Computed values

With r²SCAN+rVV10, we obtain for the reaction Ru(tmm)(CO)3 → Ru(tmm)(CO)2* + CO (Ru(tmm)(CO)3 = tricarbonyl(trimethylenemethane)ruthenium) at a full inhibitor layer of bis(dimethylamino)dimethylsilane (bound by SiMe2(NMe2)2 + H* → SiC4H12N* + C2H7N; 1.4 per nm²), less one molecule per cell, on Cu2O(100) with 5.6 bridging OH per nm² (a model of copper's native oxide) (1.43 nm² cell) (remark: an unconfirmed saddle) a Ru–O distance between the reacting atoms in the transition state of 2.85 Å and a Ru–C distance between the reacting atoms in the transition state of 3.16 Å.
With r²SCAN+rVV10, we obtain for the reaction RuO4 → RuO3* + O* at a full inhibitor layer of CF3COOH (bound by CF3COOH → C2O2F3* + ½ H2; 5.6 per nm²), less one molecule per cell, on bare (100) face of TiN (supercell area of 1.78 nm²) a Ru–O distance between the reacting atoms in the transition state of 2.66 Å and an O–Ti distance between the reacting atoms in the transition state of 1.67 Å.